First-principles data

| Compound | Symmetry | Functional | Remark | ΔH_mix relative to FeB (Pnma) and NiB (Pnma) [meV per atom] |
|---|---|---|---|---|
| NiFeB2 | Pmc21, No. 26 | PBE | doubtful: it includes the strain energy of another functional's geometry | -24.18 |